DFT results

Ba2HgO2Br2 (C2/m) by r²SCAN+rVV10 => closest Hg–O contact distance 1.99 Å, closest Ba–O contact distance 2.57 Å, closest Hg–Br contact distance 3.39 Å
Mn₃Cu₄Ge₂ (P6̄2m) by r2SCAN => closest Cu–Ge contact distance 2.48 Å, closest Cu–Cu contact distance 2.49 Å, closest Mn–Cu contact distance 2.55 Å
C₈H₇BaNO₅ (P1̄) by r²SCAN+rVV10 => closest Ba–O contact distance 2.67 Å
Ba₂TiRuO₆ (Fm3̄m) by r2SCAN => closest Ti–O contact distance 1.99 Å, closest Ru–O contact distance 2.01 Å, closest Ba–O contact distance 2.83 Å
WMoSe₃S (P3m1) by r²SCAN+rVV10 => closest W–S contact distance 2.43 Å, closest Mo–Se contact distance 2.52 Å, closest W–Se contact distance 2.52 Å
Pr₁₂Re₅C₁₅ (P6̄2m) by r2SCAN => closest C–C contact distance 1.35 Å, closest Re–C contact distance 1.89 Å, closest Pr–C contact distance 2.53 Å
Ca₂Pd₂Sn (Fdd2) by r2SCAN => closest Pd–Sn contact distance 2.64 Å, closest Ca–Pd contact distance 3.04 Å
Y₇RuS₅ (Cmc2₁) by r2SCAN => closest Y–S contact distance 2.71 Å, closest Y–Ru contact distance 2.76 Å
Ba₂YCr₂F₁₁ (P3₂) by r²SCAN+U => closest Cr–F contact distance 1.95 Å, closest Y–F contact distance 2.14 Å, closest Ba–F contact distance 2.64 Å
YMnPdSi₂ (I4̄m2) by r2SCAN => closest Si–Si contact distance 2.34 Å, closest Mn–Si contact distance 2.47 Å, closest Pd–Si contact distance 2.47 Å, closest Y–Si contact distance 3.09 Å
Li₂TaNbS₄ (P6̄m2) by r2SCAN => closest Ta–S contact distance 2.49 Å, closest Nb–S contact distance 2.50 Å, closest Li–S contact distance 2.55 Å
Rb₂PbCeS₄ (P2/m) by r²SCAN+rVV10 => closest Ce–S contact distance 2.70 Å, closest Pb–S contact distance 2.95 Å, closest Rb–S contact distance 3.24 Å
In₆Ga₅Sn (C2/m) by r2SCAN => closest Ga–Ga contact distance 2.68 Å, closest In–Ga contact distance 2.85 Å, closest In–Sn contact distance 2.99 Å
C12H17NO3 (P-1) by r²SCAN+rVV10 => closest H–N contact distance 1.01 Å, closest C–H contact distance 1.09 Å, closest C–O contact distance 1.21 Å, closest C–C contact distance 1.50 Å
YbBi₂O₄ (P2₁/m) by r²SCAN+rVV10 => closest Bi–O contact distance 2.12 Å, closest Yb–O contact distance 2.29 Å
LiGdRhSb (F4̄3m) by r2SCAN => closest Gd–Rh contact distance 2.88 Å, closest Li–Gd contact distance 2.88 Å, closest Li–Sb contact distance 2.88 Å